1. La4Cs4Se3STe4 (space group R3m): r²SCAN mean electron effective mass 0.59 electron masses
2. TaRuP (space group Pnma), Fe substituting for Ru, 1 in 8: PBEsol density of states within about 0.4 eV of the Fermi level 0.366 states/eV per atom
3. tetragonal HfTi5N6 (hafnium titanium nitride) (space group P4/mmm), Ti_Hf[0], calculated in a cell of 48 atoms: r2SCAN+SOC density of states within about 0.4 eV of the Fermi level 0.417 states/eV per atom
4. ScInAl2N4 (space group Pmm2), neutral In vacancy, 32-atom cell: r²SCAN (remark: doubtful: the moment doesn't fit the electron count, so bands are partly filled on this k-mesh) net spin moment of the cell 2.623 μB, largest spin moment on one atom 0.248 μB